LAK on r2SCAN geometries gives a Ga atom (neighbours O at 1.85, 1.91, 1.93 and 2.06 Å; H at 1.63 Å; nearest metal Ga at 2.92 Å; 1.63 Å from the defect) at an O vacancy holding two H (charge +2; as one H on metal and a hydroxyl; the missing O was bonded to 3 Ga; nearest metals Ga at 1.8 Å, Ga at 1.9 Å, Ga at 2.2 Å, Ga at 2.8 Å and Ga at 2.9 Å) in Ga2O3 with an amorphous structure (remark: such values missed their lab check; a learned potential made the glass) a ⁷¹Ga quadrupolar coupling constant C_Q of -11.6 MHz and an asymmetry η_Q of the quadrupole coupling tensor of 0.44.
HSE06 on r2SCAN geometries gives a Ga atom (bonded to 4 O; 3.43 Å from the defect) at an O vacancy holding two H (charge 0; as two H on metals; the missing O was bonded to 1 In, 1 Ga and 1 Zn; nearest metals Ga at 1.8 Å, Zn at 2.2 Å, In at 2.3 Å, Zn at 2.8 Å and Ga at 3.6 Å) in InGaZnO4 with an amorphous structure (remark: such values missed their lab check; a learned potential made the glass; includes a lasting rearrangement of the glass; the sign means little, as η is near 1) a ⁷¹Ga quadrupolar coupling constant C_Q of -13.9 MHz.
LAK on r2SCAN geometries gives a Ga atom (bonded to 5 O; to 4 O without the defect; 3.46 Å from the defect) at an O vacancy (charge +2; the missing O was bonded to 3 In; nearest metals In at 1.9 Å, In at 2.3 Å, In at 2.4 Å, In at 3.1 Å and Ga at 3.2 Å) in non-crystalline In-Ga oxide of metal composition In:Ga = 1:1 (remark: such values missed their lab check; a learned potential made the glass; the sign means little, as η is near 1) a ⁷¹Ga quadrupolar coupling constant C_Q of 21.8 MHz.
LAK on r2SCAN geometries predicts that a Ga atom (bonded to 4 O at 1.81 to 1.92 Å) (the lower in coupling of 2 such) in a-InGaZnO (In:Ga:Zn = 4:2:3) (defect-free, quenched sample 4) (remark: such values missed their lab check; a learned potential made the glass) has a ⁷¹Ga quadrupolar coupling constant C_Q of 18.7 MHz.